Formula & Space group & Functional & Mean atomic volume [Å^3/atom] \\
\hline
Mo2Zr3 & No. 166 & HSE06 & 19.7 \\